DFT results

At the r2SCAN level, Na6SbF12 (R-3, rhombohedral) shows a formation energy of -2.64 eV/atom.
At the r²SCAN+rVV10 level, Hf2Te3 (P-1, triclinic) shows a formation energy of -0.90 eV/atom.